Simulation summary

crystal & symmetry & system & theory & result \\
\hline
perovskite TmCoO3 & - & at 300 K & r²SCAN+U & phonon frequency below which 50% of the heat is carried for a grain size of 100 nm 90 cm^-1; phonon frequency below which 90% of the heat is carried for a grain size of 100 nm 316 cm^-1 \\
rhombohedral NdZnPO & No. 166 & - & r²SCAN & optical permittivity ε_opt 7.84; ionic contribution to the dielectric constant 10.1; n 2.80; Δn 0.172; reflectance in the transparent region below the gap 0.224; α_e 11.8 Å³ per formula unit \\